Computed values

crystal	symmetry	case	method	result	experimental value
chalcopyrite In0.5Ga0.5Sb	-	Zn_In center, 1 in every 8 substituted	HSE	calculated widest gap near the Fermi level 0.571 eV; calculated gap between filled and empty levels 0.000 eV	undoped In0.5Ga0.5Sb (alloy, F-43m): band gap = 0.43 eV
As5 B1 Ga2 In2	Cm	-	HSE	calculated widest gap near the Fermi level 0.835 eV; calculated gap between filled and empty levels 0.835 eV	-
Ga1 In2 N3	C2221	C_N center (next to 1 Ga and 3 In), 1 in every 12 substituted	HSE	calculated widest gap near the Fermi level 0.637 eV; calculated gap between filled and empty levels 0.000 eV	-
O9 Pb3 Ti1 Zr2	Cm	Ag_Pb center (7-fold site), 1 in every 9 substituted	HSE	calculated widest gap near the Fermi level 2.937 eV; calculated gap between filled and empty levels 1.132 eV; net spin moment of the cell 1 μB; largest spin moment on one atom 0.321 μB	-
ordered Mg0.5Zn0.5S	I-42d	V_Zn[0] center, supercell of 32 atoms	DD-r2SCANH	calculated widest gap near the Fermi level 2.927 eV; calculated gap between filled and empty levels 0.000 eV; net spin moment of the cell 1.996 μB; largest spin moment on one atom 0.307 μB	-
In1 N6 Sc4 Y1	Pm	V_N[0] center (next to 2 In, 3 Sc and 1 Y), supercell of 24 atoms	r²SCAN	calculated widest gap near the Fermi level 0.664 eV; calculated gap between filled and empty levels 0.000 eV	-
Ge1 Se3 Sn1	P21/c	Sn_i[0] center, supercell of 40 atoms	DSH	calculated widest gap near the Fermi level 1.026 eV; calculated gap between filled and empty levels 1.026 eV	-
Ag1 F6 Hf1 K1	P312	Ag_i[0] center, supercell of 27 atoms	GGA-PBEsol	calculated widest gap near the Fermi level 1.794 eV; calculated gap between filled and empty levels 0.000 eV	-